Simulation summary

Si dangling bond (backed by two Si and one O) near the interface of SiO2 on Si(001) (model 3), 0.7 Å into the Si from interface 2, total charge 0, reaction: Si• + H2O → Si-OH + H | DFT-HSE06 (remark: one path at one site in one model; the released atom ends up bonded, not free; an end point may not be fully relaxed; more than one step, with one saddle converged; not checked against measurements) | apparent reaction barrier measured from the isolated neutral dangling bond and gaseous H₂O: 1.14 eV
a shorted capacitor of wurtzite GaN (0001) between O-ended IrO2(101) electrodes, 8 cation planes thick, rutile IrO2 strained to fit the film, single domain | PBEsol on r²SCAN+rVV10 geometries (remark: not checked against measurements; the electrode is strained by up to 5.6%; an interface reacted) | through-thickness electric field in the film (positive along P, negative against it): 3.3 MV/cm
gas-phase reaction VOCl3 → VCl3 + O | CCSD(T)//PBE0-D3(BJ) (remark: not checked against measurements; the program warned about an electronic state) | bond dissociation enthalpy at 298 K: 571.4 kJ/mol
gaseous Sn(OMe)3, name: trimethoxotin | r²SCAN-D4//ωB97X-D3(BJ) (remark: not checked against measurements) | vertical IP: 8.15 eV | adiabatic ionization potential: 7.70 eV | vertical electron affinity: 2.09 eV | electron affinity (adiabatic): 2.91 eV | anion VDE: 3.35 eV
wurtzite GaN with Sc on 8.33% of the cation sites, stress-free, one quasi-random Ga44Sc4N48 cell | DFT-PBEsol (remark: not checked against measurements) | κ⊥ (static, perpendicular to c, fixed strain): 10.41 | clamped static relative permittivity along the c axis: 11.75
Ge-doped wurtzite AlN with Ge on 18.8% of cation sites and charge-compensating vacancies on 6.25% of cation sites, zero stress, single Al₃₆Ge₉N₄₈ SQS, monodomain state | DFT-HSE06 (remark: not checked against measurements) | e33: 1.49 C/m2 | e31: -0.61 C/m2 | e15: -0.31 C/m2 | effective piezoelectric stress coefficient e31,f of a clamped film: -1.04 C/m2
interstitial Se inside the layer in free-standing monolayer WSSe (Janus 2H) | DFT-HSE06 (remark: the same atoms are lower as another defect; not checked against measurements) | charge-neutral formation energy relative to the elemental solid of Se: 7.06 eV
Y-doped anatase TiO₂ with 1 Y on the Ti sublattice and 1 H at interstitial sites per 8 f.u., relaxed to zero stress, lowest-energy configuration sampled, SG P1, axes as in ideal anatase, a ≤ b | DFT (LDA) (remark: not checked against measurements) | unit cell parameter a: 3.727 Å | lattice constant b: 3.745 Å | c-axis lattice constant: 10.043 Å | V/Z: 35.04 Å^3 | maximum lattice angle deviation from 90°: 1.1 deg
MoF₆ precursor or reactant on a fluorinated hexagonal wurtzite ZnO(10-10) surface with 11.9 fluorine atoms per nm², coverage 0.75 per nm², reacted: split into MoOF5 (with O from the surface, on Zn) and F (on Zn), 1 Mo-F bond opened | r²SCAN+rVV10 (remark: not checked against measurements; the surface is metastable, as it has a lower form; other products may be lower) | reactive adsorption energy from the gas (negative if exothermic): -1.88 eV
gas-phase reaction Zr(NMe2)3(NiPr2) → Zr(NMe2)3 + NiPr2 | a collision-limit estimate on PBE0-D3(BJ) (remark: not checked against measurements) | log10 of an upper bound on the high-pressure rate constant in s⁻¹ at 200 °C: -18.7 | log10 of an upper bound on the high-pressure rate constant in s⁻¹ at 300 °C: -11.9 | log10 of an upper bound on the high-pressure rate constant in s⁻¹ at 400 °C: -7.1
gas-phase ion-pair formation e⁻ + AsH2Me → AsH2⁻ + CH3⁺ + e⁻ | CCSD(T)//ωB97X-D3(BJ) (remark: not checked against measurements) | thermochemical threshold at 0 K: 11.20 eV
a-Al₂O₃ (7.2 OH/nm²), reaction benzotriazole → C6H4N3* + H* (by N-H scission), surface cell area 1.11 nm², p = 10 Pa | transition-state theory on ωB97M-V//r²SCAN+rVV10 (remark: r2SCAN+rVV10 missed its lab check on sticking probabilities; a higher saddle may lie on the way; includes a surface proton's move; one patch of a glass that a learned potential made; other bonds change too; the product can fall back, so it assumes a further step that takes 1 s; the slab has a lower form; with estimated vibrations) | log10 of the site-normalized net reaction rate in s⁻¹ at 150 °C, with competing channels neglected: -5.0 | log10 of the site-normalized net reaction rate in s⁻¹ at 250 °C, with competing channels neglected: -4.8 | log10 of the site-normalized net reaction rate in s⁻¹ at 350 °C, with competing channels neglected: -6.4 | log10 of the site-normalized net reaction rate in s⁻¹ at 450 °C, with competing channels neglected: -7.5
H-terminated Si(111), reaction SiH2(g) + H* → SiH3* (insertion in a surface bond) at a surface Si atom, 1.15 nm² supercell | r²SCAN+rVV10 (remark: not checked against measurements; a structure isn't fully relaxed) | reaction energy with the separated reactants as the zero of energy, to the product: -2.99 eV
O₃ adsorbed on a bare TiN(100) slab, not dissociated, surface concentration 0.86E14 cm-2 | r²SCAN+rVV10 (remark: at best metastable, as a reacted form is lower in r2SCAN+rVV10) | surface deformation energy: 1.17 eV | adsorbate contribution to the deformation energy: 1.15 eV | interaction energy of adsorbate and substrate frozen in their adsorbed geometries: -7.30 eV | change in nonlocal dispersion energy on adsorption: -0.18 eV | change in vibrational zero-point energy (ZPE) due to adsorption: 0.02 eV | maximum harmonic frequency of the adsorbate: 903 cm⁻¹
Rh(PF₃)₂(a) → Rh(PF₃)(a) + PF₃(a) on the rhodium (111) surface | optB88-vdW//rev-vdW-DF2 (remark: this method puts whole depositions too far uphill) | energy of reaction with all species adsorbed separately: -0.03 eV
a (110) superlattice of perovskite SrTiO3 and BaZrO3, 1 and 1 cation planes in turn, stress-free, space group Fmm2, pseudocubic axes a ≤ b | DFT (LDA) (remark: not checked against measurements) | unit cell parameter a: 3.989 Å | lattice constant b: 3.989 Å | c-axis lattice constant: 4.083 Å | V/Z: 64.97 Å^3 | average inter-octahedral bond angle at the shared anions: 167.8 deg | maximum lattice angle deviation from 90°: 0.1 deg